First-principles data

Formula  Space group  Method  Work function [eV]
Ru3CoLu2(01-15)  R-3m, rhombohedral  DFT-r2SCAN  3.8